SevenNet-l3i5+D3(BJ) (machine-learned potential) gives TiO2 (P6222) a formation energy of -2.92 eV/atom. In the lab, TiO2 (phase not stated) shows a formation enthalpy of -944.7 kJ/mol, or -3.264 eV/atom (298 K).
r²SCAN predicts that Pb3TaPO8 (R3m) (remark: doubtful: it includes the strain energy of another functional's geometry) has a formation energy of -2.13 eV/atom.
GGA-PBEsol predicts that GeC (I-4m2) has a formation energy of 0.87 eV/atom.
DFT-LDA gives TlGaF4 (I-4m2) a formation energy of -2.39 eV/atom.
SevenNet-l3i5 (machine-learned potential) gives RbLaZr2S6 (P4/mmm) a formation energy of -1.57 eV/atom.
PET-MAD-S 1.6 (machine-learned potential) gives Ga3AlP2Sb2 (Amm2) a formation energy of -0.33 eV/atom.
GGA-PBE predicts that TiMoC2 (R-3m) (remark: doubtful: it includes the strain energy of another functional's geometry) has a formation energy of -0.49 eV/atom.
MACE-MPA-0 (machine-learned potential) gives Mg3Hg5O8 (Pm) a formation energy of -1.21 eV/atom.